DFT results

Q: What does HSE06 give for a Ga-for-In substitution (GaIn) in bixbyite In<sub>2</sub>O<sub>3</sub> (space group #206) (charge +1, spin 1/2, on the In site with 6 O at a mean 2.18 Å, about C1 symmetry, nucleus: In with 6 O at 2.12 to 2.32 Å, 4.85 Å from the atom with the most spin)?
A: The quadrupolar coupling constant C<sub>Q</sub> of ¹¹⁵In is -101 MHz, the asymmetry parameter η is 0.79, the Voronoi spin population of the atom is -0.001 electrons, the PAW-sphere s spin population of the atom is -0.002 electrons, the p contribution to the site's PAW-sphere spin magnetisation is -0.001 electrons and the d contribution to the site's PAW-sphere spin magnetisation is 0.002 electrons.